{"formula": "MgNiO2", "sg": "No. 123", "case": "temperature: 300, grain: 20, mass of: Mg, mass: 58.7", "xc": "Boltzmann equation in the hybrid HSE06, with Mg's mass set to 58.7", "remark": "without scattering by spins", "b-axis lattice thermal conductivity κ_lat at room temperature with mass substitution on one element (HSE06, phonon BTE) [W/mK]": 37.60, "lattice thermal conductivity along the c axis at room temperature (BTE, HSE06) with the atomic mass of one element altered [W/mK]": 33.45, "κ_l,avg (grain size 20 nm, T = 300 K, BTE/HSE06, mass of one species changed) [W/mK]": 8.50}